DFT results

MgCN$_2$ (P6$_3$/mmc, hexagonal), under an applied pressure of 4.5 GPa | DFT-r2SCAN | dilatation ΔV/V: -4.085 %
1T-NbSe$_2$, under an applied pressure of 2 GPa | rVV10 | dilatation ΔV/V: -4.150 %
GaAl4N5 (R3m), at 4 GPa | DFT-r2SCAN | dilatation ΔV/V: -1.832 %
Sn$_4$Ni$_2$Pd (R$\bar{3}$m, rhombohedral), under an applied pressure of 12 GPa | DFT-r2SCAN | dilatation ΔV/V: -8.352 %
TiAs (P6$_3$/mmc, hexagonal), under an applied pressure of 7.5 GPa | DFT-r2SCAN | dilatation ΔV/V: -5.172 %
CaCs$_2$H$_2$F$_2$ (I4/mmm, tetragonal), under an applied pressure of 1 GPa | DFT-r2SCAN | dilatation ΔV/V: -3.733 %
TiAl3-type InPd$_3$, under an applied pressure of 7.5 GPa | DFT-r2SCAN | dilatation ΔV/V: -4.090 %
ordered Hg$_{0.5}$Zn$_{0.5}$Se (P$\bar{4}$m2, tetragonal), under an applied pressure of 6 GPa | DFT-r2SCAN | dilatation ΔV/V: -8.194 %
InAu$_3$Sc$_4$ (R$\bar{3}$m, rhombohedral), under an applied pressure of 3 GPa | DFT-r2SCAN | dilatation ΔV/V: -2.698 %
Al$_3$In$_3$Sb$_2$As$_4$ (P3m1, trigonal), under an applied pressure of 3 GPa | DFT-HSE06 | dilatation ΔV/V: -4.446 %
ordered Mg$_{0.5}$Zn$_{0.5}$O (P$\bar{6}$m2, hexagonal), under an applied pressure of 2 GPa | DFT-r2SCAN | dilatation ΔV/V: -1.298 %
In$_2$O$_3$ (P6$_3$/mmc, hexagonal), under an applied pressure of 6 GPa | DFT-HSE06 | dilatation ΔV/V: -3.310 %
Mg4ZnO5 (I4/mmm), at 9 GPa | DFT-r2SCAN | dilatation ΔV/V: -4.551 %
chalcopyrite MgSiP2 (I-42d), at 0.5 GPa | DFT-r2SCAN | dilatation ΔV/V: -0.623 %
Zn$_4$Cu$_6$VTa (I4/mmm, tetragonal), under an applied pressure of 5 GPa | DFT-r2SCAN | dilatation ΔV/V: -3.079 %
kesterite SnZnAg$_2$S$_4$, under an applied pressure of 4 GPa | DFT-HSE06 | dilatation ΔV/V: -5.850 %
RbYIn2F6 (R3), at 3 GPa | DFT-PBEsol | dilatation ΔV/V: -14.40 %
Lu$_2$CCl$_2$ (R$\bar{3}$m, rhombohedral), under an applied pressure of 4.5 GPa | r2SCAN+D3(BJ) | dilatation ΔV/V: -7.623 %
ordered Ge$_{0.5}$Si$_{0.5}$C (P$\bar{4}$m2, tetragonal), under an applied pressure of 10 GPa | DFT-r2SCAN | dilatation ΔV/V: -4.286 %
tetragonal CHN, under an applied pressure of 6 GPa | HSE06+D3 | dilatation ΔV/V: -31.11 %